Computed values

Q: What does r2SCAN meta-GGA give for Ca2HfTiO6 (P21/m)?
A: The net magnetic moment is 0.00 μB/atom.

Task: estimate the r²SCAN+rVV10 result for a rhombohedral silicon ditelluride(21-31) slab (#146) (remark: may be polar).
Answer: surface energy 0.42 J/m2

Q: What does DFT (PBEsol) give for monoclinic BaYGaTaN3 (#11)?
A: The shear modulus is 33 GPa and the Young's modulus is 88 GPa.

Q: What does an optimally tuned hybrid (PBE-based, with a spin-orbit correction) give for rutile-type zirconia (#136)?
A: The theoretical excess of the least direct gap over the band gap, by the optimally tuned hybrid is 0.02 eV.

Task: estimate the r2SCAN meta-GGA result for NaTiSi2O6 (C2/c) (remark: the magnetic order is undecided).
Answer: largest atomic moment 0.69 μB, magnetisation 0.11 T and lead of parallel spins over the best other order 0.0 meV per magnetic atom

Q: What does r²SCAN+rVV10 give for a tetragonal Pt2ZnAl(111) slab (#139)?
A: The surface energy is 1.93 J/m2.

Task: estimate the r2SCAN meta-GGA result for trigonal Hf3C2N (#164).
Answer: volume 12.2 Å³/atom

Task: estimate the r2SCAN meta-GGA result for orthorhombic W3BC (#63).
Answer: net magnetic moment 0.00 μB/atom

Task: estimate the r2SCAN meta-GGA result for tetragonal TmHfN2 (#141) (remark: 4f moments left out).
Answer: net magnetic moment 0.00 μB/atom

Task: estimate the r2SCAN meta-GGA result for cubic NiSiP (#198).
Answer: formation energy -0.13 eV/atom

Task: estimate the r²SCAN+rVV10 result for the (20-1) surface of K3SbO (Cm).
Answer: surface energy 0.31 J/m2

Task: estimate the r²SCAN+rVV10 result for trigonal ordered ZrTe0.5S1.5 (#164).
Answer: formation energy -1.59 eV/atom

Task: estimate the r2SCAN meta-GGA result for cubic Fe2TiSi (#225) (elements: metals).
Answer: energy of the cheapest swap of two unlike atoms 2.06 eV

Task: estimate the r2SCAN meta-GGA result for a triclinic ordered In0.5Ga1.5O3(010) slab (#2).
Answer: surface energy 0.59 J/m2

Task: estimate the r2SCAN meta-GGA result for a tetragonal TiAl2Ge(114) slab (#139).
Answer: work function 4.11 eV

Q: What does r2SCAN meta-GGA give for Fe3Co (P4/mmm)?
A: The formation energy is -0.12 eV/atom.

Task: estimate the r2SCAN meta-GGA result for the (10-1) surface of Sc6C4O (C2/m).
Answer: work function 3.36 eV

Q: What does r²SCAN+rVV10 give for Sc5Bi3 (P63/mcm)?
A: The density is 7.36 g/cm³, the energy above competing phases is 19 meV/atom, the cohesive energy is 4.30 eV/atom and the states at Fermi level is 0.61 per eV per atom.

Task: estimate the r2SCAN meta-GGA result for trigonal MgSiTeO6 (#149).
Answer: bulk modulus 149 GPa

Q: What does r2SCAN meta-GGA give for monoclinic Ti4V2Ga2Ge4C3 (#5)?
A: The net magnetic moment is 0.00 μB/atom.

Q: What does r2SCAN meta-GGA give for pyrochlore dysprosium ruthenate?
A: The formation energy is -2.48 eV/atom.

Task: estimate the r²SCAN with independent particles and HSE06's gap, at 589 nm result for normal spinel magnesium orthostannate (#227) (gap: HSE06, wavelength: 589, thickness: 500).
Answer: refractive index at 589 nm, if that lies below the direct gap 1.86 and birefringence at 589 nm, if that lies below the direct gap 0.000

Task: estimate the r2SCAN meta-GGA result for orthorhombic RaSiTeSe2 (#62).
Answer: formation energy -1.13 eV/atom

Q: What does r2SCAN meta-GGA give for a neutral ruthenium monovacancy (V_{Ru}) in monoclinic Y2RuO6 (#14)?
A: The change of the net moment by a vacancy is 3.99 μB.